Within HSE06, CuMoSe₄ (space group P1̄) is found to have a formation enthalpy of -0.18 eV per atom.

Ag₂ScSbSe₄ (space group Cmme) was studied in PET-MAD-S 1.6 (machine-learned potential), where its cell volume per atom equals 23.0 Å³/atom.

Hf₂IrRhCo₂Ga₂ (space group P4̄m2) was studied in PBEsol, where its magnetic moment equals 0.23 μB per atom.

Pt2RuNiSi4 (space group Pm) was studied in PBEsol, where its electronic DOS in a window of about ±0.2 eV centered on the Fermi energy equals 0.361 states/eV per atom.

Within rev-vdW-DF2, HfMoSn₂Se₈ (space group C2/m) (-0.75% (010) biaxial strain) is found to have an electronic DOS in a window of about ±0.4 eV centered on the Fermi energy of 0.497 states/eV per atom, a spin polarisation of the electronic states near the Fermi level of 7.22 %, a highest spin moment of any atom of 0.400 Bohr magnetons, an energy relative to the unstrained structure of 0.704 meV/atom and a mean in-plane normal stress in the tension-positive convention of -0.586 GPa.

Within PBEsol, Ga₅N₂Sb₃ (space group R3m) is found to have a calculated E_gap of 0.00 eV.

D019 Fe₃Ge (space group P6₃/mmc) (UUDD spin arrangement) was studied in PBEsol (remark: doubtful), where its electronic DOS in a window of about ±0.4 eV centered on the Fermi energy equals 1.107 states/eV per atom.

Within PBEsol, LaTa₂Ge₂ (space group I4/mmm) (-0.75% (100) biaxial strain) is found to have a cell volume per atom of 20.1 Å³/atom.